Within PET-OMat-S (machine-learned potential), ordered AlP<sub>0.25</sub>As<sub>0.25</sub>Sb<sub>0.5</sub> in #156 is found to have an elastic constant C44 of 27.16 GPa, a Poisson's ratio (Hill average) of 0.272, a Vickers hardness (empirical estimate) of 4.740 GPa, a longitudinal speed of sound in a polycrystal of 5.241 km/s, a transverse speed of sound in a polycrystal of 2.934 km/s and an elastic Debye temperature of 328.1 K.
Ir<sub>3</sub>Rb<sub>2</sub>CsS<sub>6</sub> in #8 (under biaxial strain of -1% in the (001) plane) was studied in optB86b-vdW, where its computed band gap equals 1.23 eV.
Within r2SCAN, Rb2WO2F4 in C2/m is found to have a static permittivity of 9.6.
Sb<sub>2</sub>O<sub>2</sub>S in #11 was studied in MACE-MPA-0+D3(BJ) (machine-learned potential), where its energy of formation equals -1.06 eV per atom.
Pt2CuGa in P4/mmm was studied in r2SCAN, where its energy of formation equals -0.51 eV per atom.
LuMoO4Br in P-1 (+0.8% uniaxial strain along [001]) was studied in DD-RSH-CAM+SOC, where its computed smallest direct gap equals 4.593 eV.
LiK<sub>2</sub>Sb in #216 was studied in MVS, where its hole mass (harmonic mean over directions) equals 0.567 m_e.
Within r²SCAN+D3(BJ), ordered GeS<sub>1.5</sub>Se<sub>0.5</sub> in #8 is found to have a volume of 26.8 Å³ per atom.
Ga<sub>6</sub>N<sub>5</sub>As in #157 was studied in PBEsol, where its transverse speed of sound in a polycrystal equals 3.775 km/s and its elastic Debye temperature equals 533.8 K.
Rb<sub>2</sub>PBr<sub>5</sub> in #107 was studied in PET-OMat-S (machine-learned potential), where its elastic constant C44 equals 5.16 GPa, its Poisson's ratio (Hill average) equals 0.273, its longitudinal speed of sound in a polycrystal equals 2.174 km/s, its transverse speed of sound in a polycrystal equals 1.215 km/s and its elastic Debye temperature equals 119.6 K.
D022 tantalum trialuminide (under biaxial strain of -1% in the (001) plane) was studied in MACE-MPA-0 (machine-learned potential) (remark: without LO-TO splitting), where its top optical phonon equals 386 cm⁻¹.
AGSe in #166 (cell parameters taken from AgInSe<sub>2</sub>) was studied in r2SCAN, where its computed band gap equals 0.00 eV. When unstrained AgGaSe2 (chalcopyrite, I-42d) is measured, the band gap is 1.83 eV (300 K).
Within HSE06, LuHg<sub>2</sub>AgSe<sub>2</sub>S<sub>2</sub> in #8 is found to have a volume of 27.8 Å³ per atom.
Within PBEsol, KCsTe in #131 is found to have an energy of formation of -0.98 eV per atom.
Within r2SCAN, PdLiNaF<sub>6</sub> in #149 is found to have an energy of formation of -2.28 eV per atom.
In<sub>2</sub>AuPd in #164 (under biaxial strain of -1.5% in the (0001) plane) was studied in HSE12, where its density of states within about 0.2 eV of the Fermi level equals 0.383 states/eV per atom, its mean Fermi velocity equals 9.995 10⁵ m/s, its energy relative to the unstrained cell equals 3.695 meV/atom and its mean in-plane stress, positive in tension equals -1.282 GPa.